DFT results

[rev-vdW-DF2] adsorbed RhCl3 on RhAl(110) (mixed Al/Rh termination, CH3 precoverage 7.9 nm⁻²), 1.01 nm² cell (remark: this method missed its lab check on clean surfaces; an adsorbed state may be short-lived): adsorption energy (negative if bound) = -2.00 eV
[rev-vdW-DF2] CH3 adsorbed on Si-terminated NbSi2(10-12) precovered with 16.9 Nb per nm², 1.53 nm² cell (remark: this method missed its lab check on clean surfaces; the surface itself rearranges; the layer rearranges into a lower form than its reference; an adsorbed state may be short-lived; the layer is metastable): adsorption energy (negative if bound) = -2.75 eV, change in adsorption energy from the clean surface (positive if weaker) = -0.19 eV
[RPBE-D3//r2SCAN+rVV10] GaMe3 adsorbed on fluorinated α-Al2O3(0001), with 5.1 terminal F and 5.1 bridging F per nm², coverage 0.73 per nm², intact (remark: not checked against measurements; partly dissociated, with a bond stretched by over 18%; at best metastable, as a reacted form is lower in r2SCAN+rVV10; a bond of the surface opens): adsorption energy (negative if bound) = -0.73 eV
[RPBE//rev-vdW-DF2] Mo((CH3)3CN)2Cl2 adsorbed on Mo(110) precovered with 6.8 Cl per nm², 1.75 nm² cell (remark: the same calculation in rev-vdW-DF2 missed its lab check on clean surfaces; a ligand has nearly left the adsorbed molecule): adsorption energy (negative if bound) = 1.76 eV
[rev-vdW-DF2//r2SCAN+rVV10] CF3 adsorbed on Si(111), with one H on each top Si atom, coverage 0.87 per nm², intact (remark: not checked against measurements; at best metastable, as a reacted form is lower in r2SCAN+rVV10; a bond of the surface opens): adsorption energy (negative if bound) = -0.44 eV
[optB88-vdW//rev-vdW-DF2] AlH3(N(CH3)3) adsorbed on Al-terminated γ-TiAl(110) precovered with 8.8 CH3 per nm², 1.37 nm² cell (remark: the same calculation in rev-vdW-DF2 missed its lab check on clean surfaces; the surface itself rearranges; the layer rearranges into a lower form than its reference; it may split as it lands; the search may have missed a lower arrangement of the layer; may include a further rebuilding of the surface; the layer is metastable): adsorption energy (negative if bound) = -1.49 eV, change in adsorption energy from the clean surface (positive if weaker) = 0.33 eV
[r2SCAN+rVV10//rev-vdW-DF2] HCOOH on Cp-precovered Rh(111) (1.3 Cp/nm²), 1.57 nm² cell (remark: the same calculation in rev-vdW-DF2 missed its lab check on clean surfaces; the slab's lower magnetic state isn't used): adsorption energy (negative if bound) = -0.87 eV
[rev-vdW-DF2//r2SCAN+rVV10] O2 adsorbed on bare β-Si3N4(10-10), coverage 0.76 per nm², intact (remark: not checked against measurements; a bond of the surface opens): adsorption energy (negative if bound) = -4.29 eV